Computed values

With HSE06, we obtain for a neutral Al vacancy in Sr2AlGeAs in P-1 (30-atom cell) a theoretical widest gap near the Fermi level of 0.653 eV and a theoretical gap between filled and empty levels of 0.000 eV.